An O atom (bonded to Ru; one of 2 alike) of intact adsorbed RuO4 on hydroxylated monoclinic HfO2(-111), with 2.3 terminal OH, 2.3 bridging OH and 2.3 H2O per nm² (coverage 0.76 per nm²) was studied in HSE06 ΔSCF on r2SCAN+rVV10 geometries (remark: not checked against measurements; a bond of the surface opens; less sure, as electrons probably drifted into a level that the hole pulls down), where its chemical shift ΔE$_{b}$ of the oxygen 1s binding energy relative to oxygen bonded to ruthenium in RuO$_{4}$ vapour equals -3.14 eV. Within HSE06, a chromium-on-lanthanum substitution (Cr$_\text{La}$) in hexagonal lanthanum(III) oxide [P$\bar{3}$m1] (charge -2, spin 5/2, about C1 symmetry, nucleus: La with 7 O at 2.35 to 2.95 Å, 3.37 Å from the atom with the most spin, mean of 2 alike) (remark: this charge is never the stable one; the ground state is unsure) is found to have an atomic spin population (Voronoi partitioning) of 0.022 electrons, a N$_{p}$↑ − N$_{p}$↓ in the atom's PAW sphere of 0.001 electrons, a d-orbital spin population in the atom's PAW sphere of 0.007 electrons and a f-orbital spin population in the atom's PAW sphere of 0.004 electrons. Within rev-vdW-DF2, the dissociation step Zn(C$_{2}$H$_{5}$)$_{2}$(ad) → Zn(C$_{2}$H$_{5}$)(ad) + C$_{2}$H$_{5}$(ad) on Mo(110) precovered with 3.6 × 10¹⁴ C$_{2}$H$_{5}$/cm² (supercell area of 1.12 nm²) (remark: the layer rearranges into a higher form than its reference, and a lower one may exist) is found to have a length of the breaking Zn-C bond in the transition state of 2.79 angstrom, a magnitude of the imaginary vibrational wavenumber at the saddle point, slab kept rigid of 165 cm⁻¹, a Bader charge on the adsorbate in the transition state (net) of -0.57 e and a ZPVE correction to the forward barrier height of -0.02 eV. The zirconium–zirconium complex (Zr$_\text{Al}$–Zr$_\text{Al}$) in alpha-aluminium oxide (charge -1, spin 1/2, about Ci symmetry, nucleus: Al with 6 O at 1.74 to 2.05 Å, 3.33 Å from the atom with the most spin, mean of 2 alike) was studied in PBEsol on HSE06 geometries, where its ²⁷Al quadrupolar coupling constant equals -9.80 MHz and its atomic spin population (Voronoi partitioning) equals 0.003 electrons. A chromium interstitial defect (Cr$_\text{i}$) in TiTaN$_{2}$ [I4$_{1}$/amd] (ordered alloy) was studied in r2SCAN, where its partial charge on chromium from Bader analysis equals 0.47 e, its Cr site moment, m(Cr) equals 0 μ_B, its defect relaxation volume equals 18.1 Å³, its shortest chromium-nitrogen distance equals 1.91 angstrom, its shortest chromium-titanium distance equals 2.07 angstrom and its shortest chromium-tantalum distance equals 2.46 angstrom. Within TASK on r2SCAN geometries, GaSb (F-43m) with Be on 6.25% of the Ga sites (1.1×10²¹ cm⁻³) (periodic array of neutral dopants, at the undoped r2SCAN+rVV10 lattice, no spin-orbit coupling) (remark: not checked against measurements) is found to have a band velocity at the Fermi surface normalized to the undoped band's (corrected for the dopant array's band folding) of 0.99, an unfolded-band spectral weight at k$_{F}$ of 98 %, a Be-projected weight of the band at E$_{F}$ of 1.1 % and a projection of the pristine host band onto the atom the dopant replaces, at the Fermi surface of 1.5 %. The band of the torsion of NH2 bonded to Hf (mixed with the bend of OH bonded to Hf and Si; one mode per cell) at the reacting site after the step O-HfBr3* + NH3 → O-HfBr2(NH2)* + HBr (earlier: HfBr4 binds at O-H and loses Br as HBr) on hydroxylated (101) face of α-cristobalite SiO$_{2}$ with 4.9 OH nm⁻² present as single silanols (1.6 nm² surface cell) was studied in HSE06-D3(BJ) (remark: such values missed their lab check in r2SCAN+rVV10; the product may have lower forms; less sure, as it couples to atoms that were held), where its ν̃_harm equals 427 cm⁻¹. Within harmonic transition-state theory on RPBE//rev-vdW-DF2, the reaction NH* → H* + N* on Si-terminated HfSi(210) (axes b < c < a) is found to have a log10(k$_{f}$/s⁻¹) at 200 °C of -3.2, a log10(k$_{f}$/s⁻¹) at 300 °C of -0.3, a log10(k$_{f}$/s⁻¹) at 400 °C of 1.8 and a common logarithm of the rate constant of the back reaction in s⁻¹ per site, at 300 °C and unit coverages of 2.7. dimolybdenum carbide [Pbcn] (ζ-Fe$_{2}$N-type, axis choice a < c < b, pulled along [100] under uniaxial-stress conditions) was studied in r2SCAN, where its tensile modulus at low strain equals 331 GPa. Within rev-vdW-DF2, an ordered monolayer of the thiol C10H5F17S (R-SH → RS* + ½ H2, R = 1H,1H,2H,2H-perfluorodecyl) on bare WC(0001), ending in W (2.28 molecules per square nanometre, with 1 in the computational cell) (remark: not checked against measurements) is found to have a SAM formation energy per molecule vs the unfunctionalized surface and gas-phase precursor (negative if exothermic) of -3.27 eV, a monolayer formation energy per unit area from the uncoated surface and the gas (negative if favourable) of -7.5 eV/nm² and a work function of the surface without the monolayer of 5.10 eV. Within ωB97M-V with measured sublimation enthalpies and rev-vdW-DF2's formation energy of the solid, the reaction Ni(iPr-dad)2(g) + 1/2 Si2Cl6(g) + 7/2 H2(g) → NiSi(s) + 4 CH3CCH(g) + 2 C2H4(g) + 3 HCl(g) + 4 NH3(g) (iPr-dad: 1,4-diisopropyl-1,4-diazabutadiene) (remark: this method missed its lab check) is found to have a Δ$_{r}$H(298 K) of 7.78 eV. Within r2SCAN+rVV10, the removal of one surface atom as SiF3(g) on initially bare Si(111), with adatoms and rest atoms (2×2), after adsorbing 7.8 HF per nm² (1.53 nm² cell) (remark: not checked against measurements; a rebuilt layer, which a real surface needn't reach; an upper bound) is found to have an energy of removal at the most favourable site found, using surface ligands where any are needed of 2.89 eV. Within LC-ωPBE-D3(BJ)/SMD//B3LYP-D4 with no outer waters, the cathodic half-reaction [VOCl$_{2}$(OH)(H$_{2}$O)]⁻ + H$_{2}$O + H⁺ + e⁻ → [VCl$_{2}$(OH)$_{2}$(H$_{2}$O)$_{2}$]⁻ in aqueous medium (remark: the same calculation in ωB97M-V/SMD missed its lab check; the method's mean absolute error on like measurements is 0.44 V) is found to have a standard potential E° vs. SHE of 0.27 V. a germanium dangling bond with two Si back-bonds and one Ge back-bond near the SiO$_{2}$/Si$_{0.25}$Ge$_{0.75}$(001) interface, Si$_{0.25}$Ge$_{0.75}$ relaxed (0.9 Å into the Si0.25Ge0.75 from interface 1, total charge 0, reaction: Ge-H + HF → Ge-F + H2) was studied in r2SCAN (remark: one path at one site in one model; an end point may not be fully relaxed; not checked against measurements), where its forward reaction barrier equals 1.75 eV, its reverse barrier equals 0.92 eV and its energy of reaction (final minus initial state) equals 0.83 eV. Within r2SCAN+rVV10, the reaction Ti-O + H2S → Ti-SH + H-O of one molecule with one Ti-O bond in amorphous TiO2 (at one 2.17 Å bond picked as typical, with the attacked Ti bonded to 6 O, and the leaving O to 3 Ti at angles of 102° and 112° to the bond) (remark: this method missed its lab check on reaction energies; a learned potential made the glass; other bonds change too; the search is unsure in glasses with a metal; the attacked bond doesn't fully break; includes a lasting rearrangement of the glass) is found to have a ΔE$_{rxn}$ (vs. free molecule + empty glass, negative = favourable) of 2.01 eV. Within G0W0@ωB97X-D3(BJ)//ωB97X-D3(BJ), gaseous ZrF2Cl (name: chlorodifluorozirconium) (remark: not checked against measurements) is found to have an IE of occupied level 1, numbered from the top with degenerate levels merged of 8.1 eV, an IE of occupied level 2, numbered from the top with degenerate levels merged of 12.4 eV, an IE of occupied level 3, numbered from the top with degenerate levels merged of 13.1 eV, an IE of occupied level 4, numbered from the top with degenerate levels merged of 15.1 eV, an IE of occupied level 5, numbered from the top with degenerate levels merged of 15.4 eV and an IE of occupied level 6, numbered from the top with degenerate levels merged of 16.0 eV.